Computed values

At the r2SCAN level, tetragonal VMo2O6(110) (space group P42/mnm) (O termination above 2 O) shows a directionally averaged tensile surface stress of 0.0 N/m.
According to r2SCAN, the (111) surface of CsCl-type SmCd (space group Pm-3m) (ending in half a plane of Cd over Sm) has a directionally averaged tensile surface stress of 1.0 N/m.
At the r2SCAN level, monoclinic K2Nb3O5Cl7(100) (space group C2/c) (K termination above 3 Cl) shows a directionally averaged tensile surface stress of -0.1 N/m.
At the r2SCAN+rVV10 level, wurtzite InSb(11-20) (InSb termination above InSb) shows a directionally averaged tensile surface stress of 0.4 N/m.
According to r2SCAN, the (10-11) surface of Ti2GeN (space group P63/mmc) (ending in half a plane of N over Ge) has a directionally averaged tensile surface stress of 2.1 N/m.
According to r2SCAN+U, monoclinic LuMoO4(110) (space group C2/c) (LuO termination above O) has a directionally averaged tensile surface stress of 1.2 N/m.
At the r2SCAN level, the (111) surface of YbRh2 (space group Fd-3m) (ending in half a plane of Rh over Yb) shows a directionally averaged tensile surface stress of 2.5 N/m.
According to r2SCAN, B20 MnSi(110) (Si termination above MnSi) has a directionally averaged tensile surface stress of 1.3 N/m.